With optB88-vdW//r2SCAN+rVV10, we obtain for the reaction Si-H* + Si2H6 → Si-SiH3* + SiH4 on Si(110), with one H on each top Si atom (1.25 nm² cell) (remark: r2SCAN+rVV10 missed its lab check on barriers) an energy barrier with respect to the adsorbed state of 2.44 eV and a transition-state level, with the zero of energy at the separated reactants of 2.10 eV.

With HSE06-D3(BJ)//r2SCAN+rVV10, we obtain for the etch step (*O)3Si(OH) + HF(g) → (*O)2SiF(OH) + *OH (HF breaking the Si-O back bond, with a neighbouring group of the surface as the proton's relay) on amorphous SiO2 surface with 4.1 OH nm⁻² (four-coordinate silicon site, initial bond distances to oxygen 1.59, 1.61, 1.64 and 1.65 Å, 1.45 nm² cell) (remark: r2SCAN+rVV10 missed its lab check on barriers; one patch of a glass that a learned potential made; one site of one small amorphous model; the surface is metastable, as it has a lower form) a reaction barrier with respect to the adsorbed reactant of 1.16 eV, a relative energy of the transition state, with the separated reactants as zero of 0.42 eV and an activation energy of the reverse reaction of 1.66 eV.